DFT results

## cubic Sc2O3 (Ia-3), interstitial B
HSE06 results
remark: a lower state may be missing; a charge may not be stable; the host's gap may be too narrow; this method missed its lab check
E(+/0) - E_VBM: 4.61 eV
E_CBM - E(+/0): 1.10 eV
E(0/-) - E_VBM: 4.76 eV
E_CBM - E(0/-): 0.95 eV

## otherwise H-terminated Si(001)-(2×1) with a top layer of Ge, reaction SiHCl* → Si* + HCl(g) (elimination from an adsorbed fragment; the group's Cl leaves with one of its own H atoms) bridging neighbouring atoms of two dimers in one row (Ge and Ge), in-plane supercell area 2.36 nm²
transition-state theory on r2SCAN+rVV10 results
remark: not checked against measurements
log10 of the rate constant in s⁻¹ at 400 °C: -6.8
log10 of the rate constant in s⁻¹ at 600 °C: -2.0
log10 of the rate constant in s⁻¹ at 800 °C: 1.0
log10 of the rate constant in s⁻¹ at 1000 °C: 3.1

## gaseous SnF4(SMe2), name: (dimethyl sulfide)tetrafluorotin
binary-encounter-Bethe (BEB) theory on Hartree-Fock orbitals with an ωB97M-V threshold results
remark: not checked against measurements
σ_max (total electron-impact ionization): 14.2 Å²
position of the maximum in the electron ionisation cross-section: 96 eV

## cyclo[C(CH2CH3)CH2CH2CH2CHCH]* → cyclo[C(CH2CH3)CH2CH2CHCHCH]* + H* on Ru(10-11)
r2SCAN+rVV10//rev-vdW-DF2 results
remark: the same calculation in rev-vdW-DF2 missed its lab check
forward activation barrier from the adsorbed reactant: 0.09 eV

## a free-standing (-111) film of 5 cation layers cut from monoclinic (P21/c) Hf0.5Zr0.5O2, Hf and Zr in alternate planes, with 2 H2O taken up on each face per 44 Å² cell
LDA on r2SCAN+rVV10 geometries results
remark: the same calculation in r2SCAN+rVV10 missed its lab check
surface energy γ (mean of both faces, relative to the crystal and free H2O at 0 K): 0.1 J/m2
[E(slab + n H2O) − E(bare slab) − n E(H2O)]/n: -1.683 eV

## gas-phase reaction TaCl4(NEtMe) → TaCl4(NHMe) + C2H4
ωB97M(2)//PBE0-D3(BJ) results
remark: not checked against measurements
ΔH_rxn at 298 K: 89.8 kJ mol⁻¹

## bare Mo(110), surface Mo atom (bonded to 10 Mo, and to B of the adsorbate; level with the adsorbate-free surface's top heavy atom; one of 2 alike) beside reacted BCl3 (split into BCl (on Mo) and 2 × Cl (on Mo)), coverage 0.89 per nm²
PBEsol ΔSCF on r2SCAN+rVV10 geometries results
remark: its lab check passed, but had no case like this; other products may be lower
binding energy of the Mo 3d5/2 photoemission line (zero at the Fermi level, calibrated using one measured line): 227.64 eV
binding energy offset of the molybdenum 3d5/2 photoemission peak from the substrate's own peak: -0.26 eV

## pristine copper (111) substrate, Ge atom (bonded to 3 Cu of the surface) of reacted GeI4 (split into GeI (on Cu) and 3 × I (on Cu)), adsorption density 1.14 nm⁻²
r2SCAN on r2SCAN+rVV10 geometries results
remark: other products may be lower
initial-state Bader charge of Ge (no core hole): 0.30 e
QTAIM charge of Ge in the presence of the core hole, including the hole's charge: 0.00 e
core-hole-induced increase in the adsorbate's Bader electron count (overestimates CT): 1.22

## SiCl2SiCl3* → SiCl3* + SiCl2* on Si-terminated TaSi2(10-12)
optB88-vdW//rev-vdW-DF2 results
remark: not checked against measurements
reaction energy E_rxn, non-interacting separate adsorbates: -0.27 eV

## parallel-plate capacitor of wurtzite-type AlN(0001) with both W(111) plates grounded, single-domain film of 8 cation layers, sharp interfaces, bcc W electrodes strained to the film lattice
TASK on r2SCAN+rVV10 geometries results
remark: the same calculation in HSE06 missed its lab check
EC − EF at the interface that the polarisation points away from: 3.60 eV
electron barrier height for polarization directed toward the interface: 3.31 eV
Φp (P pointing away from the interface): 2.40 eV
hole barrier height for polarization directed toward the interface: 2.69 eV

## initially bare NiSi(010), in the setting Pnma, whose b is the shortest axis, after adsorbing 14.2 F per nm², 1.13 nm² cell
RPBE//r2SCAN+rVV10 results
remark: a rebuilt layer, which a real surface needn't reach; the starting surface has a lower form
vacuum level relative to the Fermi level: 6.05 eV
work function shift with respect to the unmodified surface: 1.50 eV

## amorphous InGaZnO4, Zn atom (bonded to 4 O; 3.31 Å from the defect) at an O vacancy holding one H (charge +1; as H on metal; the missing O was bonded to 1 In and 2 Ga; nearest metals Ga at 1.9 Å, Ga at 2.1 Å, In at 2.3 Å, Zn at 2.8 Å and Zn at 3.1 Å)
r²SCAN results
remark: such values missed their lab check; a learned potential made the glass; includes a lasting rearrangement of the glass
⁶⁷Zn quadrupolar coupling constant C_Q: 25.1 MHz
η (EFG): 0.47

## freestanding (111)-oriented HfO2 thin film 5 cation layers thick, cut from the ferroelectric orthorhombic Pca2_1 phase, polar axis [001], H2O-covered surfaces (5 H2O/45 Å² each)
r2SCAN+rVV10 results
remark: not checked against measurements
average M–O_3c bond length on the positive polar face: 2.10 angstrom
average q_Bader of O bound to 3 cations (P+ face): -1.32 e
average M–O_4c bond length on the positive polar face: 2.19 angstrom
average q_Bader of O bound to 4 cations (P+ face): -1.34 e
mean metal–OH distance for OH bonded to 1 metal atom at the positive polar face: 2.12 angstrom
average Bader charge qB of OH attached to 1 cation on the positively polarised face: -0.70 e

## gaseous Hf(SH)4, name: tetrakis(sulfanyl)hafnium
ωB97X-D3(BJ) results
zero-point energy EZP: 0.961 eV

## wurtzite gallium mononitride, Ti_i, charge +1, spin 3/2, about C3v symmetry, nucleus: Ga with 4 N at 1.92 to 1.95 Å, 4.08 Å from the atom with the most spin, mean of 3 alike
HSE06 results
remark: the ground state is unsure; the isotropic part lacks core polarization
A_iso(⁶⁹Ga): -8.40 MHz
b(⁶⁹Ga) (axial hf term, A∥ = a + 2b): -0.59 MHz

## Si dangling bond (two O neighbors and one Si neighbor) near the interface between SiO2 and Si0.75Ge0.25(110) pseudomorphically strained to Si, 1.4 Å into the amorphous SiO2 from interface 1, total charge +1, reaction: Si-H → bare Si + H in a nearby bond
HSE06 results
remark: one path at one site in one model; this method missed its lab check
energy of the transition state relative to the neutral passivated site alone and a hole at the valence edge of Si0.75Ge0.25: 2.97 eV
energy of the final state relative to the neutral passivated site alone and a hole at the valence edge of Si0.75Ge0.25: 2.48 eV